When interstitial O near the interface of amorphous HfO2 on amorphous InGa3Zn2O8 (3.1 Å into the amorphous HfO2 from interface 1, bonded to 1 Hf + 2 O at charge +2, bonded to 4 Hf at charge -2) is calculated with r2SCAN (remark: one site in one model; a metastable level in HSE06; the glass itself may hold the carrier; includes a wider rearrangement of the stack; the defect moves or rebonds away from this site; not converged with the cell's size; its depth differs with its charge; the same calculation in HSE06 missed its lab check), the transition level above valence band of amorphous InGa3Zn2O8 (0/-1) is 1.27 eV and the transition level above valence band of amorphous InGa3Zn2O8 (-1/-2) is 1.15 eV.
When an In atom (bonded to 6 O; 2.76 Å from the defect) at interstitial H (charge +1; as a hydroxyl; nearest metals Zn at 2.5 Å, Zn at 2.5 Å, Zn at 2.5 Å, In at 2.7 Å and In at 2.8 Å) in amorphous In-Zn oxide (In:Zn = 1:1) is calculated with r2SCAN (remark: not checked against measurements; a learned potential made the glass; includes a lasting rearrangement of the glass; without the cell's charged background, about 0.2 eV higher per unit of positive charge; with the core hole its sign may differ), the initial-state In 1s binding-energy shift (relative to its element's mean in the defect-free film) is -0.12 eV and the initial-state In 1s binding-energy shift (relative to the same atom without the defect) is 0.14 eV.